| compound | symmetry | system | method | remark | result |
|---|---|---|---|---|---|
| Ru3IrGa4 | Im-3m | - | HLE17 | - | density of states within about 0.4 eV of the Fermi level 0.658 states/eV per atom |
| C2Hf4PZn | P-6m2 | - | HSE | - | calculated band gap 0.00 eV |
| Fe-Pd compound FePd5 | P-62m | - | r²SCAN | doubtful: two programs disagree under PBEsol | lattice constant a 4.757 Å; mean distance to the nearest neighbour 2.725 Å |
| BeCd4SSe4 | Imm2 | - | GGA-PBEsol | - | transverse speed of sound in a polycrystal 1.866 km/s; elastic Debye temperature 214.1 K |
| scandium nickel silicide (ScNiSi) | P-62m | - | DFT-LDA | doubtful: it includes the strain energy of another functional's geometry | energy of formation -0.84 eV/atom |
| lanthanum osmium silicide (LaOsSi3) | I4mm | (001) plane strained biaxially by -2% | SCAN+rVV10 | - | volume 17.6 Å³/atom |
| barium scandium copper germanide (BaScCu2Ge2) | P-3m1 | - | PET-OMat-S (machine-learned potential) | - | volume 21.1 Å³/atom |
| Ca4NPSe | Cmcm | - | MACE-MPA-0 (machine-learned potential) | - | elastic Debye temperature 404.4 K |
| Li2CaOTe | P4/mmm | - | SevenNet-l3i5 (machine-learned potential) | - | volume 17.9 Å³/atom |
| Fe6InPb5 | Imm2 | - | GGA-PBEsol | - | bulk modulus 88 GPa |
| lanthanum indium silicide (La2InSi) | P4/mmm | same cell size and shape as La2InGa | r2SCAN+D3(BJ) | - | density of states within about 0.2 eV of the Fermi level 0.788 states/eV per atom |
| Mg3CdO4 | R-3m | - | PBEsol+D3(BJ)+U | doubtful | hole mass (harmonic mean over directions) 0.947 m_e |